Calculated properties

Compound; Space group; Case; Method; Result
RhRu₂; No. 63; -1.6% uniaxial strain along [100]; DFT (r2SCAN); "longest distance from Rh to its first shell of neighbours 2.733 Å; mean transverse strain 0.393 %"
AlPtRhFe; No. 47; at 1.5 GPa; DFT (PBEsol); "longest distance from Rh to its first shell of neighbours 2.819 Å; change in volume -0.695 %"
Cu₃Rh; No. 65; +0.75% biaxial strain in the (001) plane; DFT (PBEsol); "longest distance from Rh to its first shell of neighbours 2.623 Å; strain normal to the (001) plane -0.691 %"
Al₅Cu₂NiRh₂; No. 12; +0.8% uniaxial strain along [010]; DFT (PBEsol); "longest distance from Rh to its first shell of neighbours 3.018 Å; mean transverse strain -0.201 %"
monoclinic Bi₂Rh; -; -1.5% biaxial strain in the (001) plane; DFT (r2SCAN); "longest distance from Rh to its first shell of neighbours 2.792 Å; strain normal to the (001) plane 1.293 %"
Co₂Rh; No. 12; -2% uniaxial strain along [010]; DFT (PBEsol); "longest distance from Rh to its first shell of neighbours 2.626 Å; mean transverse strain 0.594 %"
RhCu2Al6; C2/m; at 15 GPa; DFT (r2SCAN); "longest distance from Rh to its first shell of neighbours 2.714 Å; change in volume -10.22 %"
Co₂RhIr; No. 8; -1% uniaxial strain along [010]; DFT (PBEsol); "longest distance from Rh to its first shell of neighbours 2.624 Å; mean transverse strain 0.240 %"